Simulation summary

HSE06 at r2SCAN's lattice run on gallium nitride, beryllium interstitial, trigonal C_3v center, charge q = +2 finished: average distance between the defect Be atom and 3 neighboring N atoms = 1.678 Å